Calculated properties

crystal & space group & case & method & remark & result & measured \\
\hline
calcium lead sulfide (CaPbS$_2$) & P4/mmm & - & r2SCAN meta-GGA & - & bulk modulus K 59 GPa & - \\
IrRh$_2$NiAl$_4$ intermetallic & R$\bar{3}$m & (10$\bar{1}$0) surface plane, slab thickness = 4.8 Å & r²SCAN+rVV10 & - & calculated energy gap 0.00 eV & - \\
CaCu$_2$Al intermetallic & R$\bar{3}$m & - & r²SCAN+D3(BJ) & - & formation energy per atom -0.24 eV per atom & - \\
Sc$_3$Cu$_2$Ga$_3$ intermetallic & Cmcm & Ga-site Sn (10-fold site), 1 of 18 replaced & BEEF-vdW & doubtful: it includes the strain energy of another functional's geometry & substitution energy 0.27 eV & - \\
barium strontium nickel hydride (Ba$_3$SrNi$_2$H$_8$) & Amm2 & - & HSE06 hybrid DFT & - & calculated energy gap 0.90 eV & - \\
Hf$_2$Cr$_3$Mn intermetallic & R$\bar{3}$m & neutral Cr-site vacancy, 24-atom supercell & SCAN+rVV10 & - & density of states N(E) averaged over approximately E$_F$ ± 0.4 eV 0.909 states/eV per atom & - \\
W$_2$Ru$_5$Ir intermetallic & I4/mmm & - & AM05 & - & density of states N(E) averaged over approximately E$_F$ ± 0.4 eV 0.786 states/eV per atom & - \\
TiAl2 & I41/amd & neutral Ti vacancy, 24-atom cell, Ti-rich & TPSS & doubtful: it includes the strain energy of another functional's geometry & defect formation energy 2.34 eV & - \\
HfO2 & Pmn21 & (010) surface, 10.2 Å film & HSE06 hybrid DFT & - & electron affinity χ 3.57 eV & HfO2 (phase not stated): electron affinity = 2.5 eV \\
Pt$_2$In$_3$ intermetallic & - & (0001)-oriented film, thickness ~11 Å, Ga replacing the outermost In atoms & HSE06 hybrid DFT & - & density of states N(E) averaged over approximately E$_F$ ± 0.2 eV 0.234 states/eV per atom & - \\
vanadium palladium sulfide (VPdS$_2$) & P$\bar{6}$m2 & - & GGA-PBEsol & - & cell volume per atom 15.2 A^3/atom & - \\
titanium tungsten oxide (TiWO$_5$) & Cm & (010) surface plane, slab thickness = 5.7 Å & GGA-PBEsol & - & electron affinity χ 5.41 eV & - \\
(110)-oriented Rb$_3$TaSe$_2$Po$_2$ surface & Fmm2 & slab thickness = 21.2 Å & r2SCAN meta-GGA & - & calculated direct gap E$_g$,dir 1.775 eV & - \\
sodium indium bromide (Na$_4$InBr$_5$) & I4/m & (100) surface plane, slab thickness = 14.4 Å & sX-LDA & - & calculated energy gap 2.50 eV & - \\
Na$_2$CN$_2$ (sodium cyanamide) & C2/m & (100) surface plane, slab thickness = 14.2 Å & r²SCAN+D3(BJ) & - & electron affinity χ 1.30 eV & - \\
In$_2$GaPAs$_2$ & P1 & - & HSE06 hybrid DFT & - & calculated maximum gap around the Fermi energy 0.917 eV; calculated occupied-unoccupied gap 0.917 eV & - \\
Mg$_2$Ga intermetallic & P6$_3$/mmc & - & HSE12 & - & calculated energy gap 0.00 eV & - \\
AgGaTe$_2$ (silver gallium telluride) & R3m & neutral Ga-site vacancy, 28-atom supercell & r2SCAN meta-GGA & - & density of states N(E) averaged over approximately E$_F$ ± 0.4 eV 0.338 states/eV per atom & - \\
PtPd & P-6m2 & (11-20) surface, 12.2 Å film & r2SCAN meta-GGA & - & mean NN distance 2.657 Å; film thickness (nucleus to nucleus) 10.99 Å; smallest interatomic separation 2.612 Å & - \\
CoAgAl2 & I-4m2 & (100) surface, 11.0 Å film & vdW-DF-cx & - & calculated energy gap 0.00 eV & - \\
Ag$_2$TeI$_6$ & R$\bar{3}$ & - & HSE06+D3 & - & cell volume per atom 36.7 A^3/atom & - \\
scandium copper gallium silicide (ScCu$_5$Ga$_6$Si) & P1 & mid pair & HSEsol & doubtful: it includes the strain energy of another functional's geometry & pair interaction energy (negative = attractive) -0.021 eV & - \\
Al$_2$Ga$_4$NP$_3$As$_2$ & Pm & - & r2SCAN meta-GGA & - & average Ga nearest-neighbor distance 2.221 Å; average Al nearest-neighbor distance 2.115 Å & - \\
nickel bismuth telluride (Ni$_3$Bi$_2$Te$_2$) & C2/m & (110) surface plane, slab thickness = 11.3 Å & HSE06 hybrid DFT & - & density of states N(E) averaged over approximately E$_F$ ± 0.2 eV 0.376 states/eV per atom & - \\